DFT results

formula, space group, case, method, density of states within about 0.4 eV of the Fermi level [states/eV per atom]
Hf2Nb2VC5, No. 160, -, PBEsol, 0.341
ZrTaS2Te2, No. 156, -, r²SCAN+D3(BJ), 0.452
Hf3Te2, No. 139, -, rVV10, 0.657
ZrTi3C3N, R3m, "neutral Ti vacancy (site 3 of 3), 32-atom cell", revTPSS, 0.213